DFT results

With PBE+D4, we obtain for the BaCa2S3(11-20) surface [No. 164] (thickness t = 4.1 Å) an E_vac − E_CBM of 1.82 eV. With PBE, we obtain for the GeN2OSi(100) surface [No. 4] (thickness t = 14.4 Å) an E_vac − E_CBM of 3.88 eV. Calculations on the CuNaSe(100) surface [No. 129] (thickness t = 10.1 Å) with PBE+D4 yield an E_vac − E_CBM of 3.48 eV. With PBE, we obtain for the AlAsGaN(11-20) surface [No. 156] (thickness t = 7.1 Å) an E_vac − E_CBM of 4.01 eV. Calculations on the zinc-blende gallium(III) antimonide(110) surface (thickness t = 8.8 Å) with rev-vdW-DF2 yield an E_vac − E_CBM of 4.18 eV. Experimentally, it has an electron affinity of 4.06 eV (single crystal, (110) face, photoelectric threshold minus gap). Calculations on the AsIn3P2(11-20) surface [No. 156] (thickness t = 6.4 Å) with HSE06@PBE yield an E_vac − E_CBM of 4.29 eV. Calculations on a 2D form of SbScSeTe2 [No. 160] (1-layer) with PBE+D3(BJ) (remark: doubtful) yield an E_vac − E_CBM of 3.40 eV. Calculations on the AlAs2B(11-20) surface [No. 160] (thickness t = 5.5 Å) with PBE yield an E_vac − E_CBM of 3.80 eV. Calculations on the ordered Mg0.5Zn0.5S0.5Se0.5(11-20) surface [No. 156] (thickness t = 8.1 Å) with PBE yield an E_vac − E_CBM of 3.57 eV. Calculations on the B4 magnesia(10-10) surface (thickness t = 14.3 Å) with PBEsol yield an E_vac − E_CBM of 2.59 eV. In the lab, MgO (Fm-3m) shows an electron affinity of 1 eV. Calculations on a 2D form of ordered W0.5Mo0.5S1.5Te0.5 [No. 31] (2-layer-thick film) with PBE+D3(BJ) (remark: doubtful) yield an E_vac − E_CBM of 5.17 eV. Calculations on a 2D form of BiSbSe2Te [No. 160] (1-layer) with HSE06@PBE yield an E_vac − E_CBM of 4.48 eV. With PBEsol, we obtain for the CsCl-type thallous iodide(110) surface [No. 221] (thickness t = 5.9 Å) an E_vac − E_CBM of 3.66 eV. Experiment gives TlI (Cmcm) an electron affinity of 3 eV (p-type). Calculations on a 2D form of ordered W0.5Mo0.5S2 [No. 8] (2-layer-thick film) with HSE06 (remark: doubtful) yield an E_vac − E_CBM of 3.86 eV. Calculations on a sheet of 2H-SnS2 [P-3m1] (2 layers) with LDA yield an E_vac − E_CBM of 5.56 eV. Experimentally, SnS2 (P-3m1) has an electron affinity of 4.2 eV. Calculations on a 2D form of Hf4PtS8Se2 [No. 8] (2-layer-thick film) with r2SCAN+D3(BJ)-ATM (remark: doubtful) yield an E_vac − E_CBM of 5.18 eV. Calculations on the zinc-blende aluminium arsenide(110) surface [No. 216] (thickness t = 6.0 Å) with PBE yield an E_vac − E_CBM of 4.96 eV. Experiment gives AlAs (zincblende, F-43m) an electron affinity of 3.5 eV (298 K). Calculations on the ordered Mg0.5Zn0.5O(11-20) surface [No. 166] (thickness t = 9.1 Å) with PBE yield an E_vac − E_CBM of 3.77 eV. With PBEsol, we obtain for the ordered Cd0.5Hg0.5Se0.5Te0.5(11-20) surface [No. 160] (thickness t = 8.9 Å) an E_vac − E_CBM of 4.27 eV. Calculations on the (11-20) surface of MgCdS2 [P3m1] (8.1 Å film) with r2SCAN+D4 yield an E_vac − E_CBM of 3.58 eV. Calculations on the bismuth arsenide(11-20) surface [No. 160] (thickness t = 12.6 Å) with PBEsol yield an E_vac − E_CBM of 4.48 eV. Calculations on the ordered PbSe0.8Te0.2(100) surface [No. 12] (thickness t = 12.6 Å) with PBEsol yield an E_vac − E_CBM of 3.99 eV. With PBEsol, we obtain for the hexagonal-diamond germanium(10-10) surface [No. 194] (13.9 Å thick hydrogen-passivated film) an E_vac − E_CBM of 3.77 eV. Calculations on a 2D form of 3R-zirconium(II) chloride [No. 160] (5-layer-thick film) with LDA (remark: doubtful) yield an E_vac − E_CBM of 3.35 eV.